Computed values

| compound | symmetry | system | theory | remark | average electron effective mass [m₀] | observed |
|---|---|---|---|---|---|---|
| C18H10Cl2 | P-1 | - | HSE06+D3(BJ) | doubtful | 4.08 | - |
| C18H12N4 | P-1 | under biaxial strain of +3% in the (001) plane | HSE06+D3 | - | 1.72 | - |
| Rb2PbS2 | Ibam | - | AK13 | - | 2.04 | - |
| Pb3SiO5 | I4/mcm | - | DFT-PBEsol | - | 0.58 | - |
| Rb2SnSe2O8 | R-3m | - | OFR2 | - | 0.59 | - |
| cadmoselite (cadmium(II) selenide) | - | +4.5% shear, axes [11-20] and [0001] | DFT-PBEsol | - | 0.05 | unstrained CdSe (P63mc): electron mass = 0.13 m_e (at Γ) |
| Sr2TeSe2 | I4/mmm | - | DFT (r2SCAN) | - | 0.31 | - |
| Ga2Si2S5O | Cm | - | r2SCAN+D3(BJ)-ATM | - | 0.54 | - |
| ZnN6 | C2 | under biaxial strain of -2% in the (001) plane | AM05 | doubtful | 1.59 | - |
| C14H12Cl6Si2 | P-1 | under biaxial strain of +1.5% in the (001) plane | rVV10 | doubtful: two programs disagree under rVV10 | 2.03 | - |
| CO (carbon monoxide) | Pnma | P = 1 GPa | mBJ | - | 1.60 | - |
| CdZn2HgTe4 | I-4 | - | DFT-PBEsol | - | 0.04 | - |
| HfZrO4 | Cmmm | +0.75% shear strain between [100] and [001] | DFT (r2SCAN) | doubtful | 0.88 | - |
| Cs2TeAt6 | I4/mmm | - | OFR2 | - | 0.22 | - |
| Pb3Zn4S7 | Cm | - | DFT (r2SCAN) | - | 0.71 | - |
| InGa3P4 | P3m1 | under biaxial strain of -3% in the (10-10) plane | DFT (LDA) | - | 0.18 | - |